First-principles data

With SOGGA11, we obtain for Cr substituting for V (site 1 of 2) in W2V2S7Se (P1) (1 in 4) a mean density of states in a window of roughly ±0.4 eV centred on E$_F$ of 0.396 states/eV per atom, a spin polarisation in the vicinity of the Fermi level of -15.57 %, a cell spin magnetic moment of 0.737 μ_B and a maximum spin magnetic moment on a single atom of 1.071 μ_B.
With PBEsol, we obtain for ordered K$_{0.5}$Na$_{2.5}$P (P$\bar{6}$m2, #187) a Hill shear modulus of 6.59 GPa, a polycrystalline Young's modulus (Hill) of 18.02 GPa, a max. Γ phonon freq. (computed cell) of 245.1 cm-1 and a Poisson's ratio (Hill) of 0.367.
With TM, we obtain for the (110) monoclinic AgBaAsTe3 surface (P21/m, #11) (film thickness 11.6 Å) (remark: doubtful: it includes the strain energy of another functional's geometry) a surface formation energy of 0.39 J m-2.
Calculations on Ti$_3$Ru$_2$Au(110) (P4/mmm, #123) (8.6 Å thick) with r2SCAN yield a mean density of states in a window of roughly ±0.2 eV centred on E$_F$ of 0.847 states/eV per atom.